Calculated properties

We ran hybrid DFT (HSE06) on a P-for-Hf substitution in monoclinic hafnium oxide [P21/c] (total spin moment of 0 μB in the +1 charge state and 1 μB in the 0 charge state, with a metastable structure in the +1 charge state) (remark: one charge is never the lowest (negative U); the carrier changes its orbital on the way; one vibration describes it poorly; the host also self-traps holes; such barriers missed their lab check, and real ones can be far lower) and found that its Eb,p (classical, CC diagram, q = 0 before capture) is 0.16 eV.